Calculated properties

r2SCAN+rVV10 gives AlCl3 adsorbed on fluorinated hexagonal La2O3(0001), with 15.0 F per nm² (coverage 0.83 × 10¹⁴ cm⁻², molecular state) (remark: one of several forms of this termination; the surface is metastable, as it has a lower form; a bond of the surface opens) a deformation energy of the substrate of 2.68 eV, an E(adsorbate in adsorbed geometry) − E(relaxed free adsorbate) of 2.76 eV, an interaction energy between the deformed adsorbate and the deformed surface of -8.03 eV, an E_c^nl contribution to E_ads of -0.39 eV, an adsorption-induced change in zero-point energy of 0.04 eV and a maximum adsorbate vibrational wavenumber (harmonic approximation) of 538 cm^-1.